Computed values

We ran DFT (PBEsol) on Ruddlesden–Popper Zr<sub>2</sub>Ba<sub>3</sub>O<sub>7</sub> and found that its lattice constant a is 4.183 Å, its lattice constant c is 21.72 Å, its density is 6.172 g/cm³ and its mean distance to the nearest neighbour is 2.252 Å.